First-principles data

crystal	space group	system	theory	remark	result
HfCo2	Fd-3m	at 12 GPa	GGA-PBE	-	density of states within about 0.2 eV of the Fermi energy 1.324 states/eV per atom
WMoC2	P63/mmc	-	GGA-PBEsol	-	density of states within about 0.2 eV of the Fermi energy 0.282 states/eV per atom
AlAsGa2Sb2	I-4m2	-	RPBE	doubtful: the k-mesh, or the interpolation on it, may be too coarse	density of states within about 0.2 eV of the Fermi energy 0.390 states/eV per atom
KCuVN2	P-4m2	+2% uniaxial strain along [110], other dimensions held	GGA-PBE	-	density of states within about 0.2 eV of the Fermi energy 0.343 states/eV per atom; spin polarization ratio near the Fermi energy 73.36 %; maximum spin magnetic moment on a single atom 0.964 Bohr magnetons
Ru-Ag-Ni compound Ru6AgNi	P-6m2	lattice parameters set to Co6AgNi values	vdW-DF-C09	-	density of states within about 0.2 eV of the Fermi energy 1.193 states/eV per atom
Ag2CuSn	C2/m	at 0.5 GPa	GGA-PBE	-	density of states within about 0.2 eV of the Fermi energy 0.280 states/eV per atom; ⟨vF⟩ 9.429 10⁵ m/s
HfZrTiN3	Imm2	+0.75% biaxial strain in the (001) plane	GGA-PBEsol	-	density of states within about 0.2 eV of the Fermi energy 0.381 states/eV per atom; energy difference ΔE with respect to the unstrained lattice 1.941 meV per atom; mean biaxial stress (tension positive) 4.005 GPa
Ti2TaVSi4 (titanium tantalum vanadium silicide)	Pmmm	uniaxially strained by +1.5% along [010], zero transverse strain	MS2	-	density of states within about 0.2 eV of the Fermi energy 0.492 states/eV per atom
MgSiP2 (magnesium silicon phosphide)	P3m1	lattice parameters set to MgSiAs2 values	r²SCAN	-	density of states within about 0.2 eV of the Fermi energy 0.113 states/eV per atom
Fe4C (iron carbide)	Pm-3m	lattice parameters set to Fe4N values	GGA-PBEsol	-	density of states within about 0.2 eV of the Fermi energy 1.196 states/eV per atom; spin polarization ratio near the Fermi energy -38.54 %; maximum spin magnetic moment on a single atom 2.836 Bohr magnetons
Be5Sc	P6/mmm	-1.5% biaxial strain in the (0001) plane	RPBE	-	density of states within about 0.2 eV of the Fermi energy 0.278 states/eV per atom
Ru-Rh compound Ru3Rh	Pm-3m	under biaxial strain of +3% in the (110) plane, other dimensions fixed	PBEsol+SOC	-	density of states within about 0.2 eV of the Fermi energy 1.054 states/eV per atom; ⟨vF⟩ 5.652 10⁵ m/s